Computed values

| compound | space group | system | theory | result |
|---|---|---|---|---|
| Fe6Ge2Si | P-62m | - | DFT-r2SCAN | largest local moment 2.64 μB; μ_0M_s 1.40 T; modulus of the electron spin polarization P(EF) 52 %; energy gain of the FM state over the most stable alternative spin configuration 50 meV per magnetic atom |
| Ni3Cu2Al | P4mm | - | DFT-r2SCAN | crystallographic density Dx 8.21 g/cm³; energy above the lowest-energy combination of other phases 32 meV atom⁻¹; atomization energy per atom 4.47 eV per atom; N(EF) 0.42 per eV per atom |
| Y2Ru2Ga | Immm | (013) surface | DFT-r2SCAN | γ_surf 1.46 J/m² |
| BaCdSb2 | Pnma | - | r2SCAN+rVV10 | cell volume per atom 32.2 Å³ per atom |
| Sr2SiTe2Se2 | P21/m | - | DFT-r2SCAN | formation energy from the elements -1.41 eV per atom |
| Cs2Ag2SnTe4 | C222 | - | r2SCAN+rVV10 | crystallographic density Dx 5.48 g/cm³; energy above the lowest-energy combination of other phases 46 meV atom⁻¹; atomization energy per atom 2.97 eV per atom |
| Ca3Ru2O7 | Cmc21 | neutral O vacancy, O-rich | DFT-r2SCAN | formation enthalpy 3.94 eV |
| (1 -1 2)-oriented Hf3O12SnSr4 surface | #2 | - | DFT-r2SCAN | γ_surf 1.43 J/m² |
| In7Pu | #225 | - | DFT-r2SCAN | cell volume per atom 25.9 Å³ per atom |
| GeO5Sr3 | #140 | - | DFT-r2SCAN | cell volume per atom 14.8 Å³ per atom |
| RhScTe | #216 | temperature: 300, doping: 20 | r2SCAN with spin-orbit coupling | electron conductivity effective mass m*c (n = 10²⁰ cm⁻³, T = 300 K) 0.54 mₑ; peak thermoelectric power factor (PF) for electrons at 300 K with a constant relaxation time of 10 fs 25.1 μW/(cm K²); best-axis power factor S²σ at optimal electron doping at 300 K for a relaxation time of 10 fs 25.1 μW/(cm K²); conductivity effective mass at a hole concentration of 10²⁰ cm⁻³ and 300 K 0.39 mₑ; power factor S²σ at optimal hole doping at 300 K for a relaxation time of 10 fs 5.8 μW/(cm K²); maximum p-type power factor along the best axis at 300 K (τ = 10 fs) 5.8 μW/(cm K²) |
| NScZr3 | #221 | dilute Sb impurity | DFT-r2SCAN | E_sol(Sb) -1.35 eV; solution energy of Sb at the solubility limit 1.00 eV; ΔV per Sb atom -2.7 Å^3 |